Calculations on Hg13Mn2Li2O3 (P2/m, #10) with DFT (r2SCAN) yield a formation energy of -0.65 eV atom⁻¹.
Calculations on Os4SrSi4 (P4_2/nmc, #137) with DFT (r2SCAN) yield a formation energy of -0.34 eV atom⁻¹.
Calculations on Pb3Be3TeO14P2 (P321, #150) with r²SCAN+rVV10 yield a formation energy of -2.17 eV atom⁻¹.
Calculations on OsTiLaO6 (P2/m, #10) with DFT (r2SCAN) yield a formation energy of -2.63 eV atom⁻¹.
Calculations on Ni22ZnB6 (Fm-3m) with DFT (PBEsol) yield a formation energy of -0.24 eV atom⁻¹.
Calculations on VReCl6 (P-31m) with r²SCANh yield a formation energy of -1.32 eV atom⁻¹.
Calculations on Nb2ZrN (P4/nmm, #129) with DFT (r2SCAN) yield a formation energy of -0.93 eV atom⁻¹.
With DFT (r2SCAN), we obtain for Pd7Na4As6 (Im-3m, #229) a formation energy of -0.50 eV atom⁻¹.
Calculations on InAuTh (F-43m, #216) with DFT (r2SCAN) yield a formation energy of -0.73 eV atom⁻¹.
Calculations on zeta-phase Ta4C3 with r²SCAN+rVV10 yield a formation energy of -0.74 eV atom⁻¹.
With DFT (PBE), we obtain for PdCs2I6 (Fm-3m, #225) a formation energy of -0.81 eV atom⁻¹.
Calculations on Au3K4I (R-3m, #166) with DFT (r2SCAN) yield a formation energy of -0.63 eV atom⁻¹.
Calculations on Co3FeO8H4 (Cm, #8) with DFT (r2SCAN) yield a formation energy of -1.26 eV atom⁻¹.
Calculations on NaCaScO3 (C2/m) with DFT (r2SCAN) yield a formation energy of -3.13 eV atom⁻¹.
With DFT (r2SCAN), we obtain for CoCe2Ge6 (Amm2, #38) a formation energy of -0.47 eV atom⁻¹.
With DFT (r2SCAN), we obtain for RbCrCl3 (C2/c) a formation energy of -1.78 eV atom⁻¹.